The etch step (*Si)2(*SiCl)SiCl + FNO(g) → (*Si)(*SiCl)SiClF + *Si(NO) (FNO breaking the Si-Si back bond) on Cl-Si(100) surface (2×1, 1 Cl on each dimer atom) (cell area 1.18 nm²) was studied in rev-vdW-DF2//r2SCAN+rVV10 (remark: not checked against measurements), where its pre-reaction adsorption energy (negative = favorable) equals -0.17 eV.

The etch step (*O)2SiF2 + HF(g) → (*O)SiF3 + *OH (HF breaking the Si-O back bond; once the site has reacted with 1 HF) on α-cristobalite SiO2(101) with 4.9 NH2 per nm² (1.63 nm² cell) was studied in r2SCAN+rVV10 (remark: not checked against measurements; the surface is metastable, as it has a lower form), where its pre-reaction adsorption energy (negative = favorable) equals -0.66 eV, its reaction energy ΔEr (product relative to isolated reactants) equals -0.22 eV and its net energy change from non-interacting reactants to product at the preferred site among those tested equals -0.50 eV.

Within ωB97M-V//r2SCAN+rVV10 with a CCSD(T) cluster correction, the reaction O-H* + SiCl4 → O-SiCl3* + HCl (first ligand exchange) on mixed OH- and H-terminated Ge(100)-(2×1), one of each on every dimer, OH all on one side of the dimer row (1.28 nm² supercell) (remark: not checked against measurements) is found to have an adsorption energy prior to reaction, negative for binding of -0.46 eV, a reaction energy from separated reactants to separated products of -0.74 eV, an energy change from separated reactants to products still adsorbed on the surface of -1.11 eV and a desorption energy of the gas-phase product of 0.37 eV.

The etch step (*N)SiF3 + HF(g) → *NH + SiF4(g) (HF breaking the last Si-N back bond; once the site has reacted with 2 HF; the site also has a dative bond) on β-Si3N4(0001) passivated by 6.0 NH2 and 6.0 NH per nm² (1.50 nm² supercell) was studied in ωB97M-V//r2SCAN+rVV10 with a CCSD(T) cluster correction (remark: not checked against measurements; other bonds change too; the reference surface relaxed to a lower form), where its pre-reaction adsorption energy, negative for a bound state equals -0.66 eV and its reaction energy from the separated reactants to the separated products equals -0.69 eV.

Within HSE06-D3(BJ)//r2SCAN+rVV10 with a ωB97M-V cluster correction, the etch step (*Ge)(*GeH)(*Si)Si(OH) + HF(g) → (*Ge)(*Si)SiF(OH) + *GeH2 (HF breaking the Si-Ge dimer bond) on Si0.5Ge0.5(100), with OH on each dimer's Si and H on its Ge, on alternate sides of the row (at the Si that starts bonded to O at 1.66, Si at 2.36, Ge at 2.40 and Ge at 2.46 Å, whose 2.46 Å bond breaks, 1.22 nm² cell) (remark: not checked against measurements; one random arrangement of the alloy) is found to have a pre-reaction adsorption energy (negative = favorable) of -0.67 eV.